Simulation summary

Q: What does rev-vdW-DF2 give for an ultrathin sheet of SnGeSe$_2$ (Pmc2$_1$) (3-layer slab) (remark: doubtful)?
A: The E$_{vac}$ − E$_{CBM}$ is 3.50 eV.

Q: What does HSE03 give for Sc replacing Hf in tetragonal hafnium(IV) oxide (12.5% Sc-doped)?
A: The theoretical maximum gap around the Fermi energy is 5.702 eV, the theoretical occupied-unoccupied gap is 0.000 eV, the total magnetic moment per cell is 0.999 μB and the largest local spin magnetic moment μ$_{spin}$ is 0.078 μB.
Experiment gives undoped HfO2 (monoclinic, P21/c) a band gap of 5.7 eV.

Task: estimate the PBEsol result for the (11$\bar{2}$0) surface plane of HfSiC$_2$ (R3m) (6.6 Å slab).
Answer: average nearest-neighbor distance ⟨d$_{NN}$⟩ 1.915 angstrom, geometric slab thickness excluding atomic radii 5.238 angstrom and shortest interatomic distance 1.816 angstrom

Task: estimate the PBE result for the (11$\bar{2}$0) surface plane of WSiC$_2$ (P3m1) (9.3 Å slab).
Answer: average nearest-neighbor distance ⟨d$_{NN}$⟩ 1.907 angstrom, geometric slab thickness excluding atomic radii 8.006 angstrom and shortest interatomic distance 1.818 angstrom

Task: estimate the PBEsol result for the (1 1 0) surface plane of NiRhCuAl (Pmm2) (6.4 Å slab).
Answer: electron work function 4.93 eV

Task: estimate the LDA result for the (1 1 0) surface plane of L10 NiCu (14.2 Å slab) (remark: doubtful).
Answer: density of states within about 0.2 eV of the Fermi energy 1.345 states/eV per atom

Task: estimate the PBE result for the (0001) surface plane of α-cobalt metal (6.0 Å slab).
Answer: magnetic moment per atom 1.66 μB per atom

Task: estimate the PBE result for MoB$_2$ (molybdenum diboride) (P6$_3$/mmc).
Answer: density of states within about 0.4 eV of the Fermi energy 0.298 states/eV per atom

Q: What does PBEsol give for a neutral Se vacancy (next to 3 Ga) in a sheet of InGaSe2 (48-atom cell)?
A: The ionisation energy is 5.40 eV.

Task: estimate the PET-OMAD-S+D3(BJ) (machine-learned potential) result for ZnSiN$_2$ (zinc silicon nitride) (R3m).
Answer: average volume per atom 10.3 A^3/atom

Task: estimate the PBE+D3(BJ) result for an ultrathin sheet of ScSbSeTe$_2$ (R3m) (2-layer slab).
Answer: energy of cleavage 0.75 J m⁻²

Task: estimate the AM05 result for a (010) film of TiSi2 (about 8 Å thick, with Ge for the outermost Si).
Answer: density of states within about 0.2 eV of the Fermi energy 0.557 states/eV per atom

Q: What does revPBE give for the (11$\bar{2}$0) surface plane of YLuO$_3$ (P3m1) (5.4 Å slab)?
A: The ionisation energy is 3.40 eV.

Task: estimate the PBEsol result for Pb$_4$FeRuTa$_2$O$_{12}$ (I4/mmm).
Answer: E$_f$ -1.75 eV/atom

Q: What does PBEsol give for Zr replacing Sc (site 1 of 2) in YScAl$_2$N$_4$ (C2) (1-in-4 replacement) (remark: doubtful)?
A: The cell length a is 6.264 angstrom, the b lattice parameter is 12.59 angstrom and the change in average atomic volume is 0.092 %.

Task: estimate the r2SCAN+rVV10 result for Sb$_4$Se$_3$Te$_3$ (P2/m).
Answer: average volume per atom 30.2 A^3/atom